BiTiTeO6 [P-31c, #163] by r²SCAN => mean Bader charge (Bi) 2.09 e, mean Bader charge (Ti) 2.28 e, mean Bader charge (Te) 2.95 e, mean Bader charge (O) -1.22 e
C13H15F3N2OS [P21, #4] by r2SCAN+rVV10 => mean Bader charge (C) 0.23 e, mean Bader charge (H) 0.07 e, mean Bader charge (O) -1.34 e, mean Bader charge (N) -1.23 e, mean Bader charge (S) 1.67 e, mean Bader charge (F) -0.68 e
C13H17NO3 [P-1] by r2SCAN+rVV10 => mean Bader charge (C) 0.26 e, mean Bader charge (H) 0.10 e, mean Bader charge (O) -1.25 e, mean Bader charge (N) -1.35 e
C12H15NO6 [P21, #4] by r2SCAN+rVV10 => mean Bader charge (C) 0.43 e, mean Bader charge (H) 0.14 e, mean Bader charge (O) -1.01 e, mean Bader charge (N) -1.30 e
BaH2Te2O8 [P21/c, #14] by r²SCAN => mean Bader charge (Ba) 1.73 e, mean Bader charge (H) 0.64 e, mean Bader charge (Te) 3.40 e, mean Bader charge (O) -1.23 e
Sr2CuRhO5 [Cmc21, #36] by r2SCAN+U => mean Bader charge (Sr) 1.60 e, mean Bader charge (Cu) 1.07 e, mean Bader charge (Rh) 1.48 e, mean Bader charge (O) -1.15 e
ScPS [P4/nmm] by r²SCAN => mean Bader charge (Sc) 1.78 e, mean Bader charge (P) -0.54 e, mean Bader charge (S) -1.23 e
Ca6PdIn3 [P21/m, #11] by r²SCAN => mean Bader charge (Ca) 1.26 e, mean Bader charge (Pd) -2.23 e, mean Bader charge (In) -1.78 e
UPd2Sn [Pnma, #62] by r²SCAN => mean Bader charge (U) 1.48 e, mean Bader charge (Pd) -0.69 e, mean Bader charge (Sn) -0.11 e
PdPtAuAl [P4mm, #99] by r²SCAN => mean Bader charge (Pd) -0.86 e, mean Bader charge (Pt) -1.20 e, mean Bader charge (Au) -0.10 e, mean Bader charge (Al) 2.15 e
K2MnTiS4 [Fddd] by r2SCAN+rVV10 => mean Bader charge (K) 0.85 e, mean Bader charge (Mn) 1.12 e, mean Bader charge (Ti) 1.75 e, mean Bader charge (S) -1.14 e
Cu2Zn8Al [C2/m] by r²SCAN => mean Bader charge (Cu) -0.16 e, mean Bader charge (Zn) -0.06 e, mean Bader charge (Al) 0.83 e
K17Fe5O16 [Cm, #8] by r2SCAN+U => mean Bader charge (K) 0.81 e, mean Bader charge (Fe) 1.68 e, mean Bader charge (O) -1.39 e
YRuPd2B [P4/mmm, #123] by r²SCAN => mean Bader charge (Y) 1.77 e, mean Bader charge (Ru) -0.53 e, mean Bader charge (Pd) -0.58 e, mean Bader charge (B) -0.09 e
NaBaUO4 [I4mm, #107] by r2SCAN+U => mean Bader charge (Na) 0.90 e, mean Bader charge (Ba) 1.57 e, mean Bader charge (U) 2.77 e, mean Bader charge (O) -1.31 e
C14H24Br3CoN4 [P-1, #2] by r2SCAN+rVV10 => mean Bader charge (N) -1.23 e, mean Bader charge (H) 0.07 e, mean Bader charge (Co) 1.19 e, mean Bader charge (C) 0.27 e, mean Bader charge (Br) -0.56 e
CsCdInTe3 [C2/c, #15] by r2SCAN+rVV10 => mean Bader charge (Cs) 0.80 e, mean Bader charge (Cd) 0.59 e, mean Bader charge (In) 0.84 e, mean Bader charge (Te) -0.74 e
Rb2Na12Te7 [P-6] by r2SCAN+rVV10 => mean Bader charge (Rb) 0.78 e, mean Bader charge (Na) 0.82 e, mean Bader charge (Te) -1.63 e
K3AgAu2Cl9 [P-3m1] by r2SCAN+rVV10 => mean Bader charge (K) 0.90 e, mean Bader charge (Ag) 0.75 e, mean Bader charge (Au) 0.73 e, mean Bader charge (Cl) -0.55 e
LaCuAu2 [C2/c, #15] by r²SCAN => mean Bader charge (La) 1.61 e, mean Bader charge (Cu) -0.09 e, mean Bader charge (Au) -0.76 e
TlSb [C2/m] by r2SCAN+rVV10 => mean Bader charge (Tl) 0.25 e, mean Bader charge (Sb) -0.25 e
VMo3Cr4 [Pmmm] by r²SCAN => mean Bader charge (V) 0.64 e, mean Bader charge (Mo) -0.28 e, mean Bader charge (Cr) 0.05 e
La2Zn4InAl3 [P-4m2, #115] by r²SCAN => mean Bader charge (La) 1.42 e, mean Bader charge (Zn) -1.04 e, mean Bader charge (In) -0.34 e, mean Bader charge (Al) 0.55 e
C14 Laves phase ThMn2 by r²SCAN => mean Bader charge (Th) 0.84 e, mean Bader charge (Mn) -0.42 e